Measurements on TiO2 (phase not stated) find a density of 4.26 g/cm³. According to PBE, TiO2 [P3121] has a mass per unit volume of 2.205 g/cm³, an average nearest-neighbor distance of 1.818 Å, an a of 5.745 Å, a c of 6.312 Å and an average distance from Ti to its 4 nearest neighbors of 1.818 Å.
According to rev-vdW-DF2, Sc2Ge2Se3S2 [P-3m1] has a mass per unit volume of 4.456 g/cm³, an average nearest-neighbor distance of 2.681 Å, an a of 3.841 Å, a c of 15.64 Å, an average distance from Se to its 3 nearest neighbors of 2.665 Å and an average distance from S to its 3 nearest neighbors of 2.730 Å.
According to PBE, NdMn6Si5Ge [P6mm] has a mass per unit volume of 6.465 g/cm³, an average nearest-neighbor distance of 2.468 Å, an a of 5.070 Å, a c of 7.926 Å, an average distance from Ge to its 6 nearest neighbors of 2.617 Å and an average distance from Si to its 6 nearest neighbors of 2.490 Å.
According to PBEsol, Ti3ZrO8 [P-42m] has a mass per unit volume of 5.009 g/cm³, an average nearest-neighbor distance of 1.906 Å, an a of 4.847 Å, a c of 5.120 Å and an average distance from Ti to its 4 nearest neighbors of 1.900 Å.
At the PBE+D3(BJ) level, Ti2Cl3IBr2 [Pm] shows a mass per unit volume of 3.776 g/cm³, an average nearest-neighbor distance of 2.486 Å, an a of 6.287 Å, a cell length b of 5.822 Å, a c of 6.594 Å and a β (conventional cell) of 117.0 deg.
At the PBEsol level, FeCo2Pd5 [Pm] shows a mass per unit volume of 10.99 g/cm³, an average nearest-neighbor distance of 2.562 Å, an a of 5.442 Å, a cell length b of 2.682 Å, a c of 7.303 Å and a β (conventional cell) of 90.13 deg.
According to PBEsol, CsRbH2 [P4/mmm] has a mass per unit volume of 3.203 g/cm³, an average nearest-neighbor distance of 3.054 Å, an average distance from Rb to its 6 nearest neighbors of 3.057 Å and an average distance from Cs to its 6 nearest neighbors of 3.057 Å.
According to PBE, Al2Ga3As3Sb2 [R3m] has a mass per unit volume of 4.639 g/cm³, an average nearest-neighbor distance of 2.526 Å, an a of 4.200 Å, a c of 51.42 Å, an average distance from Ga to its 4 nearest neighbors of 2.584 Å and an average distance from Al to its 4 nearest neighbors of 2.557 Å.
At the rVV10 level, Sc2Ge2Se2S3 [P3m1] shows a mass per unit volume of 4.006 g/cm³, an average nearest-neighbor distance of 2.676 Å, an a of 3.873 Å, a c of 15.62 Å, an average distance from Se to its 3 nearest neighbors of 2.729 Å and an average distance from S to its 3 nearest neighbors of 2.672 Å.
According to PBE, ZrSi2N4 [Cc] has a mass per unit volume of 4.393 g/cm³, an average nearest-neighbor distance of 1.772 Å, an a of 6.266 Å, a cell length b of 9.735 Å, a c of 5.745 Å and a β (conventional cell) of 118.6 deg.
At the PBEsol level, Mo2WGeSi5 [Cm] shows a mass per unit volume of 7.991 g/cm³, an average nearest-neighbor distance of 2.598 Å, an a of 8.515 Å, a cell length b of 3.215 Å, a c of 9.652 Å and a β (conventional cell) of 112.2 deg.
According to PBEsol, Ta3Mo [Fm-3m] has a mass per unit volume of 15.62 g/cm³, an average nearest-neighbor distance of 2.804 Å, an a of 6.476 Å, an average distance from Mo to its 8 nearest neighbors of 2.804 Å and an average distance from Ta to its 8 nearest neighbors of 2.804 Å.
According to PBEsol, Na2K2HCl3 [I4/mmm] has a mass per unit volume of 1.919 g/cm³, an average nearest-neighbor distance of 2.767 Å, an a of 5.951 Å, a c of 11.31 Å, an average distance from Cl to its 6 nearest neighbors of 2.953 Å and an average distance from H to its 6 nearest neighbors of 2.855 Å.
According to PBEsol, TiAl3O6 [R3] has a mass per unit volume of 4.120 g/cm³, an average nearest-neighbor distance of 1.880 Å, an a of 4.872 Å, a c of 13.22 Å, an average distance from Al to its 6 nearest neighbors of 1.928 Å and an average distance from Ti to its 6 nearest neighbors of 2.040 Å.
According to PBE, Sc6AlInN8 [P2/m] has a mass per unit volume of 4.783 g/cm³, an average nearest-neighbor distance of 2.215 Å, an a of 5.528 Å, a cell length b of 3.190 Å, a c of 10.48 Å and a β (conventional cell) of 100.3 deg.
At the PBEsol level, Zr3Cu3PdSi2 [P-62m] shows a mass per unit volume of 7.393 g/cm³, an average nearest-neighbor distance of 2.506 Å, an a of 6.404 Å, a c of 3.964 Å, an average distance from Cu to its 9 nearest neighbors of 2.727 Å and an average distance from Pd to its 9 nearest neighbors of 2.595 Å.
When Fe2MnO4 (Fd-3m) is measured, the density is 5 g/cm³ (spinel, X-ray density) and a = 8.5 Å (spinel, 293 K). According to PBE, jacobsite (Fe2MnO4) (remark: not the ground state; doubtful) has a mass per unit volume of 5.005 g/cm³, an average nearest-neighbor distance of 1.975 Å, an a of 8.490 Å and an average distance from Mn to its 4 nearest neighbors of 1.939 Å.
At the PBEsol level, Sn3GeS5Se3 [P1] shows a mass per unit volume of 4.888 g/cm³, an average nearest-neighbor distance of 2.526 Å, an a of 7.229 Å, a cell length b of 7.282 Å, a c of 7.350 Å and an average distance from Sn to its 6 nearest neighbors of 2.615 Å.
According to r2SCAN, Ti2WSi6 [C222] has a mass per unit volume of 6.029 g/cm³, an average nearest-neighbor distance of 2.535 Å, an a of 4.689 Å, a cell length b of 8.119 Å, a c of 6.484 Å and an average distance from Si to its 10 nearest neighbors of 2.642 Å.
At the PBE level, Ga2Al2SbAs3 [Fmm2] shows a mass per unit volume of 4.454 g/cm³, an average nearest-neighbor distance of 2.510 Å, an a of 8.292 Å, a cell length b of 8.300 Å, a c of 11.70 Å and an average distance from Sb to its 4 nearest neighbors of 2.650 Å.
According to PBEsol, RbK2AuO [P4/mmm] has a mass per unit volume of 4.253 g/cm³, an average nearest-neighbor distance of 2.834 Å, an a of 5.179 Å, a c of 5.483 Å, an average distance from K to its 2 nearest neighbors of 2.590 Å and an average distance from Rb to its 2 nearest neighbors of 2.741 Å.
According to PBE, Rb2Cd8As5P [Pm] has a mass per unit volume of 5.495 g/cm³, an average nearest-neighbor distance of 2.800 Å, an a of 7.852 Å, a cell length b of 4.536 Å, a c of 12.79 Å and a β (conventional cell) of 101.8 deg.
According to PBEsol, SnGeSi4O12 [C2] has a mass per unit volume of 3.376 g/cm³, an average nearest-neighbor distance of 1.650 Å, an a of 8.876 Å, a cell length b of 4.897 Å, a c of 11.22 Å and a β (conventional cell) of 90.58 deg.
At the PBEsol level, Sc2TaNbO8 [P2] shows a mass per unit volume of 5.883 g/cm³, an average nearest-neighbor distance of 1.948 Å, an a of 4.808 Å, a cell length b of 5.673 Å, a c of 5.090 Å and a β (conventional cell) of 91.30 deg.